First-principles data

formula; space group; functional; remark; magnetic moment [μB/atom]
Sr7Nb5O18; P21/c; DFT (PBEsol); -; 0.00
Mg7NiMn6O14; R-3; hybrid DFT (HSE06); -; 0.00
Bi2CrSbS6; P21/m; DFT (r2SCAN); the magnetic order is undecided; 0.30
Ba3B2; Cmcm; DFT (r2SCAN); the magnetic order is undecided; 0.03
Ta3Te5; C2/m; r2SCAN+rVV10; -; 0.00
TiTaN3; R3c; r2SCANh; -; 0.00
Y3Sn; Pm-3m; DFT (r2SCAN); -; 0.62
TaTcSb; F-43m; DFT (r2SCAN); -; 0.00